Q: What does r²SCAN give for a vacancy of O next to interstitial H in wurtzite BeO [P63mc] (charge +1, C3v symmetry) (remark: the H fills the vacancy)?
A: The ⟨d(H–Be)⟩ over 3 Be neighbors of the defect H is 1.781 angstrom and the net integrated spin magnetization is 0 Bohr magnetons.